When RbICl₆ [C2/c] is calculated with r2SCAN+rVV10, the modulus of rigidity (G) is 8.4 GPa, the E-modulus is 21.2 GPa, the Poisson's coefficient ν is 0.27, the ρ_calc is 3.13 g cm⁻³, the bulk modulus (K) is 15.1 GPa and the A^U is 0.21.